crystal  case  functional  remark  result
1T'-MoTe2(001) on a rhombohedral germanium telluride (11-20) substrate  -  r2SCAN+rVV10  -  shortest distance across 3.47 Å; interface dipole -0.05 eV
indium phosphide (110)–hafnium carbide interface  -  DFT-r2SCAN  -  interface energy 0.55 J/m²
Cu host with I solute at T = 800 K  -  DFT-r2SCAN  -  free energy of segregation to grain boundaries -1.227 eV; segregation energy at the deepest site -1.494 eV; volume added per dissolved atom 16.420 Å³
B incorporated on Al or Ga sites at the AlN/GaN(0001) heterojunction interface  2.85×10¹⁴ per cm²  DFT-r2SCAN  -  segregation energy (from the interior of GaN) 0.00 eV; segregation energy (from the interior of AlN) -0.14 eV; partition energy (inside AlN less inside GaN) 0.14 eV
Au(111) on SrVO3(110) (cubic perovskite structure)  -  r2SCAN+rVV10  -  work of separation 0.79 J/m²; work of adhesion (at most twice the metal's surface energy) 0.79 J/m²; contact angle 111 degrees; spacing 2.22 Å
4H-SiC–a-Ga0.9Sr0.1O1.45 interface  -  DFT-r2SCAN  a learned potential made the glass  insulator density 4.757 g/cm³; insulator's optical permittivity 3.257
P21/m Nb2Se3(10-1) on R-3m BaTiF6(10-10)  -  r2SCAN+rVV10  -  shortest distance across 2.36 Å; interface dipole 0.25 eV
silicon nitride (10−10) (α-silicon nitride structure)/silver(111) interface  -  r2SCAN+rVV10  -  spacing 1.98 Å